DFT results

PBE0 predicts that CdMg3O4 (Amm2) has a computed energy band gap of 3.91 eV.
SCAN predicts that the (001) surface of SrSi2 (P4332) (4.9 Å film) has a vacuum work function of 3.32 eV.
r2SCAN gives As3Ca (C2/m) a DOS near EF (about ±0.4 eV) of 0.084 states/eV per atom.
LDA gives the (100) surface plane of titanium monosilicide (TiSi) (Cmmm) (14.5 Å film) a vacuum work function of 4.01 eV.